fluorinated anatase TiO₂(101) surface holding 5.2 bridging and 5.2 terminal F per nm², surface Ti atom (bonded to 2 F and 4 O, and to O of the adsorbate; 1.5 Å below the adsorbate-free surface's top heavy atom) beside intact adsorbed acetic acid, coverage = 0.86/nm2 by PBEsol ΔSCF on r²SCAN+rVV10 geometries (remark: its lab check passed, but had no case like this; less sure for a transition metal in a compound) => titanium 2p3/2 core-electron binding energy shift (ΔCEBE) from the same level in the substrate 0.76 eV